DFT results

PtAu8Ag6 (R-3); HSE06; theoretical band gap 0.00 eV
Na2MgZrSe4 (P2/m); r²SCAN; theoretical band gap 1.04 eV
Ag2Zn8Ga (C2/m); HSE12; theoretical band gap 0.00 eV
MoCu5 (P4/mmm); HSE12s; theoretical band gap 0.00 eV
EuGa(001) surface (C2/m), 10.5 Å film; HSE06; theoretical band gap 0.00 eV
Bi2Sb4SeTe8 (Cm); r2SCAN+D3(BJ); theoretical band gap 0.50 eV
CaRuB (P4/nmm); HSE06; theoretical band gap 0.00 eV
ScAsSe (Pnma), (001) surface, 18.1 Å film; HISS; theoretical band gap 0.72 eV
TaMnNi5Rh (Pmmm); PBEsol; theoretical band gap 0.00 eV
MgScZr, thin (100)-oriented layer, about 8 Å thick, with Al for the outermost Mg; LDA; theoretical band gap 0.00 eV
LaAgSi (Cmcm); HSE06; theoretical band gap 0.00 eV
NbSe2Br2 (C2/m), 2D sheet, 2 layers; MS1; theoretical band gap 1.42 eV